First-principles data

Q: What does LAK ΔSCF on r²SCAN geometries give for a Ga atom (neighbours O at 1.86, 1.93, 1.96 and 2.06 Å; H at 1.76 and 2.15 Å; nearest metal Zn at 2.86 Å; 1.76 Å from the defect) at an O vacancy holding two H (charge 0; as two H on metals; the missing O was bonded to 2 In and 1 Ga; nearest metals In at 1.8 Å, Ga at 1.8 Å, In at 2.3 Å, Ga at 3.1 Å and Ga at 3.2 Å) in amorphous 1:3:2 indium-gallium-zinc oxide (remark: not checked against measurements; a learned potential made the glass)?
A: The core-level Ga 2p binding-energy shift (relative to its element's mean in the defect-free film) is 0.50 eV.

Q: What does optB86b-vdW give for a stack of 5 WS2 monolayers arranged as AbA BaB AcA CbC BcB (registry given bottom first, anions in caps) (remark: not checked against measurements)?
A: The valence band maximum relative to the vacuum above is -5.375 eV and the conduction band minimum relative to the vacuum above is -4.300 eV.

Task: estimate the harmonic transition-state theory on RPBE//rev-vdW-DF2 result for protonation of adsorbed acac by H2O* to form Hacac* and OH* on Ru(0001) (Hacac: acetylacetone (enol), acac: acetylacetonate).
Answer: log10 of the forward rate constant in s⁻¹ (200 °C, per site at unit coverages) 9.6, log10 of the forward rate constant in s⁻¹ (300 °C, per site at unit coverages) 9.9, log10 of the forward rate constant in s⁻¹ (400 °C, per site at unit coverages) 10.2 and log10 of the backward rate constant in s⁻¹ (300 °C, per site at unit coverages) 12.7

Q: What does PBEsol on r²SCAN geometries give for one impact of a neutral 75 eV Ar atom on bare Cu(111) surface (at normal incidence, aiming point 0.1 Å from the highest Cu atom, line of incidence 0.10 Å from surface Cu and 1.36 Å from Cu at a depth of 2.1 Å, substrate at 0 K) (remark: not checked against measurements; the pseudopotentials make the closest collision's repulsion too high; a longer run might end differently; one trajectory, not a mean)?
A: The lasting energy change (of the relaxed slab and whatever left it, at rest, over the untouched slab and the free projectile) is 1.75 eV.